Computed values

aqueous conversion of [GeCl2(OH)2(H2O)] (trigonal bipyramidal, singlet) to [GeCl2(OH)2] (tetrahedral, singlet), balanced with H2O(l)
functional: LC-ωPBE-D3(BJ)/SMD//B3LYP-D4 with no outer waters
remark: not checked against measurements
standard Gibbs energy change at 25 °C: -24.4 kJ/mol

aqueous conversion of [Cu(C6H5O7)(H2O)3]⁻ (octahedral, doublet, ligand bound by 1 alcohol OH and 2 carboxyl O, protonated at coordinated alcohol O) to [Cu(C6H5O7)(H2O)4]⁻ (octahedral, doublet, ligand bound by 1 alcohol OH and 1 carboxyl O, protonated at coordinated alcohol O), balanced by liquid water; ligand, in any protonation state: citrate
functional: ωB97M-V/SMD//B3LYP-D4 with no outer waters
remark: not checked against measurements
standard Gibbs energy change at 25 °C: 21.6 kJ/mol

aqueous conversion of [NbO(C3H2O4)(OH)2(H2O)]⁻ (distorted octahedral, singlet, ligand bound by 2 carboxyl O) to [NbO(C3H2O4)(OH)2]⁻ (square pyramidal, singlet, ligand bound by 2 carboxyl O), balanced by liquid water; ligand, in any protonation state: malonate
functional: r²SCAN-D4/SMD//B3LYP-D4 with no outer waters
remark: not checked against measurements
standard Gibbs energy change at 25 °C: 6.9 kJ/mol

aqueous conversion of [CdF(OH)(H2O)3] (distorted trigonal bipyramidal, singlet) to [CdF(OH)(H2O)2] (tetrahedral, singlet), balanced with H2O(l)
functional: LC-ωPBE-D3(BJ)/SMD//B3LYP-D4 with no outer waters
remark: not checked against measurements; a structure keeps a stray imaginary mode
standard Gibbs energy change at 25 °C: -3.8 kJ/mol

aqueous conversion of [Fe(C5H9NO2)(OH)(H2O)4]²⁺ (octahedral, sextet, ligand bound by 1 carboxyl O, protonated at amine N) to [Fe(C5H9NO2)(OH)(H2O)3]²⁺ (octahedral, sextet, ligand bound by 2 carboxyl O, protonated at amine N), balanced by liquid water; ligand, in any protonation state: L-prolinate
functional: r²SCAN-D4/SMD//B3LYP-D4 with no outer waters
remark: not checked against measurements
standard Gibbs energy change at 25 °C: 16.5 kJ/mol

the aqueous conversion of [NbO(O2)(OH)(H2O)3] (distorted pentagonal bipyramidal, singlet, ligand bound by 2 O) to [Nb(O2)(OH)3(H2O)2] (pentagonal bipyramidal, singlet, ligand bound by 2 O), balanced by liquid water; ligand, in any protonation state: peroxide
functional: r²SCAN-D4/SMD//B3LYP-D4 with no outer waters
remark: not checked against measurements
standard Gibbs energy change at 25 °C: -17.4 kJ/mol

aqueous conversion of [MoOCl2(OH)2(H2O)]⁻ (distorted octahedral, doublet) to [MoOCl2(OH)2]⁻ (trigonal bipyramidal, doublet), balanced with H2O(l)
functional: r²SCAN-D4/SMD//B3LYP-D4 with no outer waters
remark: not checked against measurements
standard Gibbs energy change at 25 °C: -4.2 kJ/mol

the aqueous conversion of [YCl(OH)(H2O)6]⁺ (dodecahedral, singlet) to [YCl(OH)(H2O)4]⁺ (octahedral, singlet), balanced by liquid water
functional: ωB97M-V/SMD//B3LYP-D4 with no outer waters
remark: not checked against measurements
standard Gibbs energy change at 25 °C: 5.7 kJ/mol

aqueous conversion of [YF3(H2O)4] (capped octahedral, singlet) to [YF3(H2O)5] (dodecahedral, singlet), balanced with H2O(l)
functional: ωB97M-V/SMD//B3LYP-D4 with no outer waters
remark: not checked against measurements
standard Gibbs energy change at 25 °C: 8.6 kJ/mol

the aqueous conversion of [MoO3Cl2(H2O)]²⁻ (distorted octahedral, singlet) to [MoO3Cl2]²⁻ (trigonal bipyramidal, singlet), balanced by liquid water
functional: r²SCAN-D4/SMD//B3LYP-D4 with no outer waters
remark: not checked against measurements
standard Gibbs energy change at 25 °C: -0.5 kJ/mol

the aqueous conversion of [Cu(C5H7NO4)(H2O)3] (square pyramidal, doublet, ligand bound by 1 amine N and 1 carboxyl O) to [Cu(C5H7NO4)(H2O)] (square planar, doublet, ligand bound by 1 amine N and 2 carboxyl O), balanced by liquid water; ligand, in any protonation state: L-glutamate
functional: LC-ωPBE-D3(BJ)/SMD//B3LYP-D4 with no outer waters
remark: not checked against measurements
standard Gibbs energy change at 25 °C: -6.2 kJ/mol

aqueous conversion of [In(C5H7O2)(OH)(H2O)3]⁺ (octahedral, singlet, ligand bound by 2 carbonyl O) to [In(C5H7O2)(OH)(H2O)4]⁺ (pentagonal bipyramidal, singlet, ligand bound by 2 carbonyl O), balanced by liquid water; ligand, in any protonation state: acetylacetonate
functional: ωB97M-V/SMD//B3LYP-D4 with no outer waters
remark: not checked against measurements
standard Gibbs energy change at 25 °C: 16.4 kJ/mol

the aqueous conversion of [AsO2(HO2)2(OH)]²⁻ (trigonal bipyramidal, singlet, ligand bound by 2 O, protonated at O ×2) to [AsO2(HO2)(O2)]²⁻ (tetrahedral, singlet, ligand bound by 2 O, protonated at O), balanced by liquid water; ligand, in any protonation state: peroxide
functional: LC-ωPBE-D3(BJ)/SMD//B3LYP-D4 with no outer waters
remark: not checked against measurements
standard Gibbs energy change at 25 °C: 1.0 kJ/mol

aqueous conversion of [Ba(OH)(H2O)7]⁺ (distorted dodecahedral, singlet) to [Ba(OH)(H2O)6]⁺ (capped octahedral, singlet), balanced with H2O(l)
functional: ωB97M-V/SMD//B3LYP-D4 with no outer waters
remark: not checked against measurements
standard Gibbs energy change at 25 °C: 2.4 kJ/mol

aqueous conversion of [Bi(C2H8NO)(OH)(H2O)5]³⁺ (pentagonal bipyramidal, singlet, ligand bound by 1 alcohol OH, protonated at amine N and coordinated alcohol O) to [Bi(C2H7NO)(H2O)6]³⁺ (dodecahedral, singlet, ligand bound by 1 alcohol OH and 1 amine N, protonated at coordinated alcohol O), balanced by liquid water; ligand, in any protonation state: ethanolamine
functional: ωB97M-V/SMD//B3LYP-D4 with 12 explicit outer waters and a learned potential's vibrations
remark: not checked against measurements; unsure by about 10 kJ/mol
standard Gibbs energy change at 25 °C: 6.0 kJ/mol

aqueous conversion of [Sr(H2PO4)(H2O)7]⁺ (square antiprismatic, singlet, ligand bound by 1 phosphoryl O, protonated at phosphoryl O ×2) to [Sr(H2PO4)(H2O)6]⁺ (capped trigonal prismatic, singlet, ligand bound by 1 phosphoryl O, protonated at phosphoryl O ×2), balanced by liquid water; ligand, in any protonation state: phosphate
functional: ωB97M-V/SMD//B3LYP-D4 with no outer waters
remark: not checked against measurements
standard Gibbs energy change at 25 °C: 3.4 kJ/mol

aqueous conversion of [Hf(C2O4)(OH)2(H2O)3] (pentagonal bipyramidal, singlet, ligand bound by 2 carboxyl O) to [Hf(C2O4)(OH)2(H2O)2] (octahedral, singlet, ligand bound by 2 carboxyl O), balanced by liquid water; ligand, in any protonation state: oxalate
functional: PBE0-D3(BJ)/SMD//B3LYP-D4 with no outer waters
remark: not checked against measurements
standard Gibbs energy change at 25 °C: -6.5 kJ/mol

aqueous conversion of [Sc(OH)4(H2O)2]⁻ (distorted octahedral, singlet) to [Sc(OH)4(H2O)]⁻ (trigonal bipyramidal, singlet), balanced with H2O(l)
functional: PBE0-D3(BJ)/SMD//B3LYP-D4 with no outer waters
remark: not checked against measurements
standard Gibbs energy change at 25 °C: -16.3 kJ/mol

the aqueous conversion of [Ce(SO4)2(OH)(H2O)3]⁻ (distorted dodecahedral, singlet, ligand bound by 4 sulfuryl O) to [Ce(SO4)2(OH)(H2O)3]⁻ (pentagonal bipyramidal, singlet, ligand bound by 3 sulfuryl O), ligand, in any protonation state: sulfate
functional: LC-ωPBE-D3(BJ)/SMD//B3LYP-D4 with no outer waters
remark: not checked against measurements
standard Gibbs energy change at 25 °C: 7.2 kJ/mol

the aqueous conversion of [In(C3H2O4)2(H2O)2]⁻ (octahedral, singlet, ligand bound by 4 carboxyl O) to [In(C3H2O4)2(H2O)3]⁻ (octahedral, singlet, ligand bound by 3 carboxyl O), balanced by liquid water; ligand, in any protonation state: malonate
functional: r²SCAN-D4/SMD//B3LYP-D4 with no outer waters
remark: not checked against measurements; a structure keeps a stray imaginary mode
standard Gibbs energy change at 25 °C: 17.2 kJ/mol

aqueous conversion of [Ce(H3SiO4)(OH)(H2O)6]⁺ (square antiprismatic, doublet, ligand bound by 1 O, protonated at O ×3) to [Ce(H3SiO4)(OH)(H2O)5]⁺ (capped trigonal prismatic, doublet, ligand bound by 1 O, protonated at O ×3), balanced by liquid water; ligand, in any protonation state: silicate
functional: r²SCAN-D4/SMD//B3LYP-D4 with no outer waters
remark: not checked against measurements; Ce's f orbital was held fixed, which can move it by several kJ/mol
standard Gibbs energy change at 25 °C: 9.3 kJ/mol

aqueous conversion of [Co(NH3)4(H2O)2]²⁺ (octahedral, quartet) to [Co(NH3)4(H2O)2]²⁺ (octahedral, doublet)
functional: ωB97M-V/SMD//B3LYP-D4 with no outer waters
remark: not checked against measurements
standard Gibbs energy change at 25 °C: 31.0 kJ/mol

aqueous conversion of [Y(C6H4O2)(H2O)6]⁺ (square antiprismatic, singlet, ligand bound by 2 phenolic O) to [Y(C6H4O2)(H2O)6]⁺ (dodecahedral, singlet, ligand bound by 2 phenolic O), ligand, in any protonation state: catecholate
functional: ωB97M-V/SMD//B3LYP-D4 with 12 explicit outer waters and a learned potential's vibrations
remark: not checked against measurements; unsure by about 10 kJ/mol
standard Gibbs energy change at 25 °C: 2.0 kJ/mol

aqueous conversion of [Sn(C2H6O7P2)(H2O)3] (roughly square pyramidal, singlet, ligand bound by 2 phosphoryl O, protonated at alcohol O and phosphoryl O ×2) to [Sn(C2H6O7P2)(H2O)2] (seesaw, singlet, ligand bound by 2 phosphoryl O, protonated at alcohol O and phosphoryl O ×2), balanced by liquid water; ligand, in any protonation state: 1-hydroxyethane-1,1-diphosphonate
functional: PBE0-D3(BJ)/SMD//B3LYP-D4 with no outer waters
remark: not checked against measurements
standard Gibbs energy change at 25 °C: -9.6 kJ/mol

aqueous conversion of [Bi(C2H3N3)(OH)(H2O)4]²⁺ (pentagonal pyramidal, singlet, ligand bound by 1 ring N, protonated at ring N) to [Bi(C2H3N3)(OH)(H2O)3]²⁺ (square pyramidal, singlet, ligand bound by 1 ring N, protonated at ring N), balanced by liquid water; ligand, in any protonation state: 1,2,4-triazole
functional: PBE0-D3(BJ)/SMD//B3LYP-D4 with no outer waters
remark: not checked against measurements
standard Gibbs energy change at 25 °C: -5.0 kJ/mol

aqueous conversion of [Pt(C6H5N3)(OH)(H2O)2]⁺ (square planar, singlet, ligand bound by 1 ring N, protonated at ring N) to [Pt(C6H4N3)(H2O)3]⁺ (square planar, singlet, ligand bound by 1 ring N), balanced by liquid water; ligand, in any protonation state: benzotriazole
functional: PBE0-D3(BJ)/SMD//B3LYP-D4 with no outer waters
remark: not checked against measurements
standard Gibbs energy change at 25 °C: 11.2 kJ/mol

aqueous conversion of [Ga(C2H6O2)(H2O)4]³⁺ (octahedral, singlet, ligand bound by 2 alcohol OH, protonated at coordinated alcohol O ×2) to [Ga(C2H6O2)(H2O)5]³⁺ (octahedral, singlet, ligand bound by 1 alcohol OH, protonated at alcohol O and coordinated alcohol O), balanced by liquid water; ligand, in any protonation state: ethylene glycol
functional: PBE0-D3(BJ)/SMD//B3LYP-D4 with no outer waters
remark: not checked against measurements
standard Gibbs energy change at 25 °C: -10.7 kJ/mol

aqueous conversion of [Fe(C6H6O7)(H2O)4]⁺ (octahedral, sextet, ligand bound by 1 alcohol O and 1 carboxyl O, protonated at carboxyl O ×2) to [Fe(C6H7O7)(OH)(H2O)4]⁺ (octahedral, sextet, ligand bound by 1 carboxyl O, protonated at alcohol O and carboxyl O ×2), balanced by liquid water; ligand, in any protonation state: citrate
functional: LC-ωPBE-D3(BJ)/SMD//B3LYP-D4 with no outer waters
remark: not checked against measurements
standard Gibbs energy change at 25 °C: 24.7 kJ/mol

the aqueous conversion of [Cu(C7H6N2)(OH)(H2O)4]⁺ (octahedral, doublet, ligand bound by 1 ring N, protonated at ring N) to [Cu(C7H6N2)(OH)(H2O)2]⁺ (square planar, doublet, ligand bound by 1 ring N, protonated at ring N), balanced by liquid water; ligand, in any protonation state: benzimidazole
functional: ωB97M-V/SMD//B3LYP-D4 with no outer waters
remark: not checked against measurements
standard Gibbs energy change at 25 °C: -0.1 kJ/mol

aqueous conversion of [Ga(NO3)(OH)(H2O)4]⁺ (octahedral, singlet, ligand bound by 1 O) to [Ga(NO3)(OH)(H2O)3]⁺ (octahedral, singlet, ligand bound by 2 O), balanced by liquid water; ligand, in any protonation state: nitrate
functional: LC-ωPBE-D3(BJ)/SMD//B3LYP-D4 with no outer waters
remark: not checked against measurements
standard Gibbs energy change at 25 °C: -1.5 kJ/mol

the aqueous conversion of [B(C6H5O2)(OH)2] (trigonal planar, singlet, ligand bound by 1 phenolic O, protonated at phenolic O) to [B(C6H4O2)(OH)] (trigonal planar, singlet, ligand bound by 2 phenolic O), balanced by liquid water; ligand, in any protonation state: catecholate
functional: PBE0-D3(BJ)/SMD//B3LYP-D4 with no outer waters
remark: not checked against measurements
standard Gibbs energy change at 25 °C: -4.2 kJ/mol

the aqueous conversion of [Zr(O2)(OH)3(H2O)]⁻ (roughly trigonal prismatic, singlet, ligand bound by 2 O) to [Zr(HO2)(OH)4]⁻ (trigonal prismatic, singlet, ligand bound by 1 O and 1 OH, protonated at coordinated O), balanced by liquid water; ligand, in any protonation state: peroxide
functional: r²SCAN-D4/SMD//B3LYP-D4 with no outer waters
remark: not checked against measurements
standard Gibbs energy change at 25 °C: 15.4 kJ/mol